1. face-centered cubic ruthenium metal: r2SCAN (remark: doubtful: it includes the strain energy of another functional's geometry) energy relative to hcp 120.6 meV/atom
2. omega-titanium: PET-MAD-S 1.6 (machine-learned potential) energy relative to hcp -21.62 meV/atom
3. fcc beryllium: r2SCAN (remark: doubtful: it includes the strain energy of another functional's geometry) energy relative to hcp 81.93 meV/atom
4. cobalt (Co) [Fm-3m]: WC (remark: doubtful: it includes the strain energy of another functional's geometry) energy relative to hcp 20.92 meV/atom
5. hcp copper, initialized in the P-3m1 phase: PET-MAD-S 1.6 (machine-learned potential) energy relative to hcp 0.00 meV/atom
6. Pd [Fm-3m]: PBEsol (remark: doubtful) energy relative to hcp -42.13 meV/atom
7. face-centered cubic hafnium: PET-OMat-S (machine-learned potential) energy relative to hcp 78.74 meV/atom
8. scandium (Sc) [Fm-3m]: MACE-MPA-0 (machine-learned potential) energy relative to hcp 51.69 meV/atom